DFT results

formula	case	functional	remark	quadrupole coupling eQVzz/h of ¹¹⁵In [MHz]	net spin on the atom (in its Voronoi cell) [electrons]
bixbyite indium oxide	(Zn_{In}–Sn_{In}) defect complex, charge +1, spin 1/2, on the In site with 6 O at a mean 2.19 Å and the In site with 6 O at a mean 2.19 Å, about C1 symmetry, nucleus: In with 6 O at 2.15 to 2.19 Å, 2.17 Å from the atom with the most spin	PBEsol on HSE06 geometries	a lower, rearranged state exists	-95.5	-0.007